| Compound | Space group | System | Method | Result |
|---|---|---|---|---|
| HfSiO₄ | Cmmm | - | HSE06@PBE | computed smallest direct gap 3.700 eV |
| ordered In₀.₄Ga₀.₆P | R3m | - | PET-OMat-S (machine-learned potential) | G_Hill 38.88 GPa; isotropic Young's modulus in the Voigt–Reuss–Hill (VRH) scheme 97.61 GPa; stiffness matrix element C11 122.0 GPa; stiffness matrix element C12 39.01 GPa; stiffness matrix element C13 33.60 GPa; stiffness matrix element C33 142.2 GPa |
| LiAlCo₄Se₈ | F4̄3m | neutral Se vacancy defect (next to 1 Al and 3 Co), 28 atoms per supercell | DFT (PBEsol) | average outward relaxation of the first-neighbor shell around the defect -0.053 angstrom; maximum change in position of a host atom 0.301 angstrom |
| rock-salt ScC | Fm-3m | (001) surface, 18.5 Å film | DFT (PBEsol) | N(E) within ~0.2 eV of EF 0.735 states/eV per atom |